Computed values

We ran GLLB-SC on Li2MgO4Zr (I-4m2, #119) (uniaxial [001] strain of +0.8%) and found that its calculated band gap is 6.11 eV.